First-principles data

With DFT (r2SCAN), we obtain for YZr2N3 (P-3m1) an E_f of -2.0 eV atom⁻¹.
With DFT (r2SCAN), we obtain for lithium aluminate (LiAlO2) (Fd-3m) a r2SCAN-calculated ε_inf of 2.93.
With the study of a defect (r2SCAN+rVV10, against HSE06's band edges), we obtain for an interstitial H atom (H_{i}) in rhenium sulfide selenide (ReSeS) (P-1) a defect formation energy for a midgap Fermi level, minimized over the allowed atomic chemical potentials of 1.92 eV.
Calculations on Ca7Mn8O48SbTe8 (P1) with r2SCAN+U yield a ρ of 4.87 g/cm^3 and a decomposition energy (negative if stable) of 25 meV atom⁻¹.
Calculations on MoMn7Sb4 (P4mm) with DFT (r2SCAN) yield a mean atomic volume of 19 Å³/atom.
Calculations on a (001)-oriented Ni3YZn9 surface (C2/m) (different cut, spin-unpolarized) with DFT (r2SCAN) yield a surface formation energy of 1.3 J m⁻².
Calculations on AlAs4CdGaSn (I-4) with hybrid DFT (HSE06) yield a calculated bandgap energy of 0.8 eV.
Calculations on fluorite-type platinum dialuminide with DFT (r2SCAN) yield a G of 45 GPa and a Young's modulus of elasticity of 123 GPa.